First-principles data

Within rev-vdW-DF2, the CH₂CH + O → C₂H₂ + OH reaction with all species adsorbed on Ru(101̄5) is found to have a C-H distance in the transition state (breaking bond) of 1.46 Å, a H-O distance in the transition state (forming bond) of 1.22 Å, a magnitude of the transition state's imaginary frequency (rigid slab) of 1358 cm-1, a net Bader charge on the adsorbate in the transition state of -1.20 e and a zero-point correction to the forward barrier of -0.07 eV.

an extra Na atom in amorphous Ti42C17N41 (relaxed from the largest voids, mean over sites) was studied in DFT (r2SCAN) (remark: a learned potential made the glass), where its Bader charge of Na (at the easiest hop's saddle) equals 0.82 e, its Bader volume of Na (at the easiest hop's saddle) equals 7.5 Å³, its magnetic moment of Na (at the easiest hop's saddle) equals 0.0 μB and its distance from Na to its nearest atom (at the easiest hop's saddle) equals 2.15 Å.

Within r²SCAN with HSE06 band edges, Co_Zr in ZrHfO₄ [Cmmm, orthorhombic] (remark: a further charge may be stable; this method missed its lab check) is found to have a highest stable charge of 2 e.

Within DFT (r2SCAN), an O atom (bonded to 2 In and 1 Zn; 3.41 Å from the defect) at an O vacancy holding one H (charge -1; as H on metal; the missing O was bonded to 3 In and 1 Ga; nearest metals Ga at 1.9 Å, In at 2.6 Å, In at 2.7 Å, In at 3.1 Å and Ga at 3.2 Å) in a-InGaZnO₄ (low density, 5.53 g/cc) (remark: not checked against measurements; a learned potential made the glass; metals trap two of the electrons, and in HSE06 such forms are almost never as stable as charge +1; includes a lasting rearrangement of the glass; without the cell's charged background, about 0.2 eV higher per unit of positive charge; with the core hole its sign may differ) is found to have an initial-state O 1s binding-energy shift (relative to its element's mean in the defect-free film) of -0.31 eV and an initial-state O 1s binding-energy shift (relative to the same atom without the defect) of 0.05 eV.

Within transition-state theory on optB88-vdW//r²SCAN+rVV10, HfCl4 adsorbed on Si(100)-(2×1), with one OH and one H on each dimer, and every OH on the same side of the row (1.18 nm² cell, gas at 10 Pa) (remark: not checked against measurements) is found to have a log10 of the equilibrium fractional coverage by the intact molecule, ignoring reactions (250 °C) of -2.8.

Within rev-vdW-DF2, the reaction BN(C(CH3)(NCH(CH3)2))(CH(CH3)2)* → iPr-amd* + B* on Cu(111) (iPr-amd: N,N'-diisopropylacetamidinate) is found to have a B-N distance in the transition state (breaking bond) of 2.53 Å, a magnitude of the transition state's imaginary frequency (rigid slab) of 65 cm-1, a net Bader charge on the adsorbate in the transition state of -0.41 e and a zero-point correction to the forward barrier of -0.06 eV.

gaseous ScCl3 (10 Pa in 100 Pa N₂) was studied in unimolecular rate theory on r²SCAN-D4//PBE0-D3(BJ) (remark: the same calculation in ωB97M-V missed its lab check on main-group rates; the vapour is mostly oligomers, which may decompose faster; faster routes may be missing), where its log10 of an upper bound on the total one-step unimolecular decomposition rate by way of monomers in s⁻¹ (100 °C) equals -62.9, its log10 of an upper bound on the total one-step unimolecular decomposition rate by way of monomers in s⁻¹ (200 °C) equals -45.4, its log10 of an upper bound on the total one-step unimolecular decomposition rate by way of monomers in s⁻¹ (300 °C) equals -34.2 and its log10 of an upper bound on the total one-step unimolecular decomposition rate by way of monomers in s⁻¹ (400 °C) equals -26.3.

Irᵢ in alpha-quartz SiO₂ [P3₂21, trigonal] (μ_tot(q = -1) = 0 μB, μ_tot(q = -2) = 1 μB, q = -2 in a metastable atomic configuration) was studied in DFT (r2SCAN) (remark: one vibration describes it poorly; one charge would lose its carrier to a band; from an extrapolated curve; such values missed their lab check), where its Huang Rhys factor (charge -2, from the geometry of charge -1) equals 100.

Within scalar-relativistic CCSD(T), an isolated neutral Tc–Te atom pair (head-on approach along the lowest potential curve found, at the stated c.m. energy) (remark: not checked against measurements) is found to have a distance of closest approach (at 1 eV) of 1.970 Å, a distance of closest approach (at 3 eV) of 1.892 Å, a distance of closest approach (at 10 eV) of 1.727 Å, a distance of closest approach (at 30 eV) of 1.512 Å, a distance of closest approach (at 100 eV) of 1.231 Å and a distance of closest approach (at 300 eV) of 0.966 Å.

Zr_Ti in antiferrodistortive TiSrO₃ (charge 0, atom: O with 1 Ti at 1.93 Å, 1 Zr at 2.04 Å and 4 Sr at 2.64 to 2.97 Å, 2.0 Å from the defect) was studied in HSE06 ΔSCF on r²SCAN geometries (remark: such values missed their lab check), where its core-level O 1s binding-energy shift (relative to the same site in the perfect crystal) equals 0.10 eV and its core-level O 1s binding-energy shift (relative to the mean over O's sites in the perfect crystal) equals 0.11 eV.

Within RPBE//r²SCAN+rVV10, the removal of one surface atom as GeF(g) on initially clean Ge(100)-p(2×2) with buckled dimers after adsorption of 3.1 F atoms per nm² (in-plane supercell area: 1.28 nm2) (remark: not checked against measurements; an upper bound) is found to have a removal energy (at the easiest site found, with any ligands taken from the surface) of 2.97 eV.

Within LAK ΔSCF on r²SCAN geometries, an O atom (of a hydroxyl; neighbours In at 2.13 Å (which has 5 O), In at 2.37 Å (5 O), In at 2.45 Å (6 O); H at 0.980 Å; 0.98 Å from the defect) at interstitial H (charge -1; as a hydroxyl; nearest metals In at 2.4 Å, Zn at 2.5 Å, In at 2.5 Å, In at 2.8 Å and In at 2.9 Å) in amorphous 4:1:1 indium-gallium-zinc oxide (remark: a learned potential made the glass; metals trap two of the electrons, and in HSE06 such forms are almost never as stable as charge +1; includes a lasting rearrangement of the glass; without the cell's charged background, about 0.2 eV higher per unit of positive charge) is found to have a core-level O 1s binding-energy shift (relative to its element's mean in the defect-free film) of 1.44 eV.

Within RPBE//rev-vdW-DF2, Al(CH₃)I₂* dissociation to Al(CH₃)I* + I* on the (110) face of the γ phase of TiAl, Al-terminated is found to have an activation barrier from the adsorbed reactant of 0.03 eV and an energy of the transition state relative to the gas-phase reactant of -0.98 eV.

Within r²SCAN+rVV10, the reaction O-H* + MoO2Cl2 → O-MoO2Cl* + HCl at a full inhibitor layer of 1,2,4-triazole (bound by triazole + OH* → C2H2N3* + H2O; 2.7 per nm²), less one molecule per cell, on amorphous Al₂O₃ with 7.2×10¹⁴ OH/cm² (1.11 nm² periodic slab model) (remark: not checked against measurements; one patch of a glass that a learned potential made; the slab has a lower form) is found to have a transition-state energy (relative to the separated reactants) of -0.77 eV, an activation barrier (from the adsorbed state) of 0.66 eV and a reaction energy (from the separated reactants to the separated products) of -0.74 eV.

Within PBE0-D3(BJ)//ωB97X-D3(BJ), the gas-phase dissociative electron attachment e⁻ + 4-FC6H4NH2 → C6H4F (SMILES Fc1cc[c]cc1) + NH2⁻ (parent molecule: 4-fluoroaniline) (remark: not checked against measurements) is found to have a thermochemical threshold energy at 0 K of 3.85 eV.

polar orthorhombic Hf₀.₂₅Zr₀.₇₅O₂ (space group 29) with cation-site Ba at 6.25% and compensating O vacancies on 3.12% of the O sublattice (stress-free, Zr₂₃Hf₇Ba₂O₆₂ SQS supercell, one configuration) was studied in r²SCAN+rVV10 (remark: not checked against measurements), where its lattice constant a equals 5.307 Å, its lattice constant b equals 5.045 Å and its lattice constant c equals 5.134 Å.

the gas-phase reaction InMe2(NiPr2) → InHMe2 + iPrN=CMe2 was studied in PBE0-D3(BJ), where its magnitude of the transition state's imaginary frequency equals 754 cm-1, its C-H distance in the transition state (breaking bond) equals 1.637 Å, its In-N distance in the transition state (breaking bond) equals 2.291 Å and its In-H distance in the transition state (forming bond) equals 1.898 Å.

Within HSE06 ΔSCF on r²SCAN+rVV10 geometries, a C atom (in C6H16HfN2; bonded to 3 H and N; one of 2 alike) of the adsorbed product of the step N-H* + N-Hf(NEtMe)3* → (N)2Hf(NEtMe)2* + HNEtMe (earlier: Hf(NEtMe)4 binds at N-H and loses NEtMe as HNEtMe) on (0001) surface of β-Si₃N₄ with NH₂ and NH coverages of 6.0 and 6.0 nm⁻² (surface concentration Γ = 0.67 nm⁻²) (remark: not checked against measurements; the product may have lower forms) is found to have a core-level C 1s binding-energy shift (relative to C bonded to 3 H and N in gaseous Hf(NEtMe)4) of -1.09 eV.

Within ωB97M-V/SMD//B3LYP-D4 with 12 explicit outer waters, the reaction [Fe(C₂H₆O₇P₂)(H₂O)₅]⁺ ⇌ [Fe(C₂H₆O₇P₂)(OH)(H₂O)₃] + H₂O + H⁺ in aqueous solution (ligand, in any protonation state: 1-hydroxyethane-1,1-diphosphonate) (remark: this method missed its lab check; the method's mean absolute error on like measurements is 1.6 log units) is found to have a pKa at 25 °C of 2.2 and a standard Gibbs energy of reaction at 25 °C of 12.7 kJ/mol.

Within r²SCAN+rVV10, a freestanding (001)-oriented film of TiO₂ in the α-PbO₂ structure (Pbcn, 4 cation layers thick) (pristine surface, indexed using lattice parameters 4.5, 5.5 and 4.9 Å) (remark: the same calculation in HSE06 missed its lab check; the k-mesh can miss a band edge) is found to have an ionisation energy (from the bulk band edge, mean of both faces) of 7.47 eV.

the gas-phase dissociation AlMe3(OH2)⁺ → AlMe2(OH2)⁺ + CH3 was studied in ωB97M-V//ωB97X-D3(BJ) (remark: not checked against measurements), where its dissociation energy at 0 K equals 0.53 eV.

Within r²SCAN+rVV10, one Hf adatom on free-standing monolayer 1H-MoS₂ with a 21.8° pentagon/heptagon tilt grain boundary (Mo-Mo bonded) (remark: not checked against measurements; leaving the opening costs more) is found to have a barrier to pass through the sheet from where it lands of 1.56 eV.

a perovskite SrTiO₃/CaTiO₃ (001) superlattice (1 and 1 cation planes in turn, stress-free, space group Pmc21, pseudocubic axes a ≤ b, single domain at 0 K and fixed strain) was studied in DFT-PBEsol (remark: the same calculation in r2SCAN+rVV10 missed its lab check; a very soft mode makes the permittivity uncertain normal to the layers; the cell is polar, so this may be a frozen ferroelectric's response; omits the quantum motion that keeps real SrTiO3 non-polar), where its lowest principal static permittivity equals 88.6, its middle principal static permittivity equals 147 and its highest principal static permittivity equals 483.

Within harmonic transition-state theory on optB88-vdW//rev-vdW-DF2, the reaction CHCCHCHC* → CCHCHC* + CH* on Mo/Si-terminated tetragonal MoSi2(110) (remark: the same calculation in rev-vdW-DF2 missed its lab check on barriers) is found to have a log10 of the forward rate constant in s⁻¹ (200 °C) of -0.3, a log10 of the forward rate constant in s⁻¹ (300 °C) of 2.1, a log10 of the forward rate constant in s⁻¹ (400 °C) of 3.8 and a log10 of the backward rate constant in s⁻¹ (300 °C, per site at unit coverages) of -3.7.

Within DFT (r2SCAN), the O-site N dopant in amorphous InGaZnO (In/Ga/Zn = 1/2/1) (O site originally coordinated by two Ga at 1.82 and 1.90 Å and one In at 2.20 Å) (remark: a learned potential made the glass; not checked against measurements, and a related check on crystals missed; one site in one model) is found to have a reaction energy of filling the O vacancy (negative if favourable) (from ½N2, charge 0 when empty and -1 when filled, Fermi level at the conduction band minimum) of 0.05 eV and a reaction energy of filling the O vacancy (negative if favourable) (from ½N2, charge +2 when empty and -1 when filled, Fermi level at the conduction band minimum) of 0.47 eV.

a free-standing (110) slab of tetragonal (P42/nmc) ZrO₂ with 12 cation layers (pristine surface, indexed using lattice parameters 3.6, 3.6 and 5.2 Å) was studied in r²SCAN+rVV10 (remark: not checked against measurements), where its energy of the crystal that it was cut from relative to the bulk monoclinic (P21/c) phase equals 60.9 meV per cation.

the elementary step Ir(C₂H₅)F₅* → IrF₅* + C₂H₅* on IrAl(110) with mixed Al/Ir termination was studied in harmonic transition-state theory on rev-vdW-DF2 (remark: this method missed its lab check on barriers; only an estimate, as no saddle converged), where its log10 of the forward rate constant in s⁻¹ (200 °C) equals 6.4, its log10 of the forward rate constant in s⁻¹ (300 °C) equals 7.8, its log10 of the forward rate constant in s⁻¹ (400 °C) equals 8.7 and its log10 of the backward rate constant in s⁻¹ (300 °C, per site at unit coverages) equals -2.1.

Within DFT (r2SCAN), Hᵢ in Al₃YN₄ [Cm, monoclinic] (ordered alloy) is found to have a distance from the H atom to its nearest neighbour, N (charge +1) of 1.03 Å and a distance from the H atom to its nearest neighbour, Al (charge -1) of 1.76 Å.

gaseous IrMeCl⁻ (singlet, rearranged, anion of: chloro(methyl)iridium) was studied in ωB97X-D3(BJ) (remark: a ground state's spin is unsure), where its Hirshfeld charge on the Ir atom equals -0.19 e and its Hirshfeld charge on the Cl atom equals -0.47 e.

Within r²SCAN+rVV10, tetragonal (P4mm) KNbO₃(001) sandwiched between IrO₂-terminated SrIrO₃(001) electrodes under short-circuit conditions (abrupt interfaces, cubic-phase perovskite SrIrO₃ strained to match a single-domain, KO-terminated film of 17 cation planes) (remark: this method missed its lab check; sensitive to spin; includes any change in the interface's bonding) is found to have a change in the electron barrier on polarization switching (pointing away from the electrode minus toward it) of 0.89 eV, a change in the electron barrier on polarization switching (pointing away from the electrode minus toward it, scaled to a thick film) of 1.71 eV and an effective screening length of 0.200 Å.

Within r²SCAN+rVV10//rev-vdW-DF2, the reaction Rh(acac)(CO)2* → Rh(CO)2* + acac* on Rh(211) (acac: acetylacetonate) (remark: this method puts whole depositions too far uphill; the slab's lower magnetic state isn't used) is found to have a reaction energy (each species adsorbed separately) of -0.34 eV.

Within ωB97M-V//ωB97X-D3(BJ), gaseous MnMe(CO)4 (name: tetracarbonyl(methyl)manganese) (remark: not checked against measurements; far from the other functionals; a ground state's spin is unsure) is found to have an adiabatic ionization energy of 7.57 eV.